DFT results

r2SCAN+rVV10 run on triclinic C₁₆H₄N₂S₂F₆ [P1̄, No. 2] finished: elastic stiffness constant C24 = -1.8 GPa, elastic stiffness constant C25 = -0.9 GPa, elastic stiffness constant C26 = 4.4 GPa, elastic stiffness constant C34 = -6.5 GPa, elastic stiffness constant C35 = 14.6 GPa, elastic stiffness constant C36 = -1.2 GPa